At the GGA-PBEsol level, Cd3 Mg4 S4 Se3 in R3m (-1.2% biaxial strain in the (11-20) plane) (remark: doubtful: the differences between the cells may be largely numerical noise or rounding) shows a hole eff. mass (directional harmonic avg.) of 0.432 m_e.

At the vdW-DF-cx level, Ba1 Hf2 O6 Pb1 in Amm2 shows an enthalpy of formation of -3.30 eV atom⁻¹.

At the SevenNet-l3i5 (machine-learned potential) level, Mo2 W1 in Fmmm (-1.5% biaxial strain in the (001) plane) shows a frequency of the lowest Γ-point optical mode (negative values denote imaginary frequencies) of 84.94 1/cm.

At the MS2 level, a 2D sheet of Hf1 Si1 Te1 (+1% biaxial strain in its plane) (remark: doubtful) shows a near-Fermi-level density of states (DOS, window half-width ≈ 0.2 eV) of 0.295 states/eV per atom.